Calculated properties

WSSe (space group No. 164), -2.4% biaxial strain in the (0001) plane, other dimensions held | GFN1-xTB (tight binding) | E_strain 15.20 meV atom⁻¹ | average in-plane stress (tensile positive) -5.936 GPa
Ca2Au3 (space group No. 164) | HSE | volume per atom 25.8 A^3/atom
Ba2Sn3O8 (space group No. 12), -1.5% biaxial strain in the (001) plane | GGA-PBEsol | volume per atom 15.8 A^3/atom
TiNiGa (space group P-62m), -1% biaxial strain in the (10-10) plane | GGA-PBEsol | minimum optical phonon frequency ω_min at the Γ point (imaginary modes negative) 130.1 cm^-1
SiSn (space group No. 44), at 2 GPa | AM05 | computed energy band gap 0.00 eV
PtAlF6 (space group C2/m) | r2SCAN+rVV10 | minimum optical phonon frequency ω_min at the Γ point (imaginary modes negative) 88.77 cm^-1
stannite copper cadmium germanium sulfide | DFT-LDA | electron effective mass 0.10 m0
Ba2AsTaO6 (space group No. 225) | r²SCAN | ε_∞ (isotropic average) 5.738 | polarization-averaged long-wavelength refractive index 2.395 | optical anisotropy Δn (n_e − n_o) 0.000